B4P3N (Imm2, orthorhombic) by MACE-MPA-0 (machine-learned potential) (remark: doubtful: it includes the strain energy of another functional's geometry) => mixing energy relative to BN and BP in the Fmm2 structure 230.1 meV atom⁻¹
B2PN (Amm2) by RPA@r2SCAN => mixing energy relative to BN and BP in the Fmm2 structure 421.0 meV atom⁻¹
B4PN3 (Imm2) by M06-SX (remark: doubtful: it includes the strain energy of another functional's geometry) => mixing energy relative to BN and BP in the Fmm2 structure 325.3 meV atom⁻¹